Task: estimate the HSE06 on r2SCAN geometries result for a Zn atom (bonded to 4 O; 2.64 Å from the defect) at an O vacancy (charge +2; the missing O was bonded to 1 Ga and 2 Zn; nearest metals Zn at 2.6 Å, Zn at 2.8 Å, Zn at 2.9 Å, Ga at 2.9 Å and Ga at 3.5 Å) in a-InGaZnO4 (remark: such values missed their lab check; a learned potential made the glass).
Answer: ⁶⁷Zn NQCC (C_Q) 32.0 MHz